Compound; Space group; System; lab value; Theory; Remark; Surface energy γ [J/m²]
CoNiAl2; P4/mmm; (110) surface, 11.9 Å film; -; PBEsol; doubtful: it includes the strain energy of another functional's geometry; 2.01
Zn₂Mg₃O₅ (110); I4/mmm, tetragonal; 6.4 Å thick film; -; rigid-ion Morse (force field); -; 1.06
SnSiO₄ (010); P2₁/c, monoclinic; 9.1 Å thick film; -; PBEsol; -; 1.11
tetragonal zircon BiVO4; I41/amd; (110) surface, 7.7 Å film; -; PET-MAD-S 1.6 (machine-learned potential); -; 0.63
rhombohedral bismuth (11-20); -; 6.8 Å thick film; Bi (phase not stated): mean surface energy 0.55 J/m² (523 K, approximate value); MACE-MPA-0 (machine-learned potential); -; 0.37
In₅AlN₆ (10-10); P31m, trigonal; 10.5 Å thick film; -; MACE-MPA-0 (machine-learned potential); -; 1.34
rock-salt BaO; Fm-3m; (110) surface, 9.8 Å film; -; PBEsol; -; 0.89
rock-salt ZnO; Fm-3m; (001) surface, 8.5 Å film; -; PBE+D3(BJ); -; 0.99
BeZn4Se5; I-4m2; (100) surface, 7.9 Å film; -; PET-OMat-S (machine-learned potential); -; 0.31
YLa (11-20); R3m, rhombohedral; 5.5 Å thick film; -; PBE; -; 0.92
TaNbWC3; Imm2; (010) surface, 8.9 Å film; -; PET-MAD-S 1.6 (machine-learned potential); -; 1.21
fluorite-type strontium fluoride (311); -; 10.6 Å thick film; SrF2 (fluorite, Fm-3m): surface energy 0.42 J/m² (controlled cleavage); LDA; doubtful: it includes the strain energy of another functional's geometry; 0.96
copper(I) oxide (111); Pn-3m, cubic; 7.2 Å thick film; -; PBEsol; doubtful: it includes the strain energy of another functional's geometry; 1.09
D023 zirconium trialuminide (100); -; 6.0 Å thick film; -; SevenNet-0 (machine-learned potential); -; 1.56
orthorhombic lanthanum tantalate (010); -; 22.5 Å thick film; -; PET-OMAD-S (machine-learned potential); -; 0.45
Zr₃C₂N (10-10); P-31m, trigonal; 9.7 Å thick film; -; r²SCAN; doubtful: it includes the strain energy of another functional's geometry; 2.83
Ag₃Li (10-11); P6₃/mmc, hexagonal; 10.1 Å thick film; -; r²SCAN; -; 0.91
NiCoTiSi₆ (100); I4mm, tetragonal; 7.2 Å thick film; -; PBE; doubtful: it includes the strain energy of another functional's geometry; 1.34
PbMgSSe (11-20); R3m, rhombohedral; 4.0 Å thick film; -; PET-OMat-S (machine-learned potential); -; 0.18
SnGeSTe (11-20); R3m, rhombohedral; 6.2 Å thick film; -; PBEsol; -; 0.42
zirconium titanate (001); P2₁, monoclinic; 10.1 Å thick film; -; vdW-DF-cx; doubtful: it includes the strain energy of another functional's geometry; 2.62
beta-gallium(III) oxide (100); -; 18.2 Å thick film; -; PBE; -; 0.46
BaSrBi; I4/mmm; (100) surface, 7.6 Å film; -; LDA; doubtful: it includes the strain energy of another functional's geometry; 0.66
Ti₄ZrN₅ (001); Immm, orthorhombic; 22.7 Å thick film; -; PBEsol; -; 2.91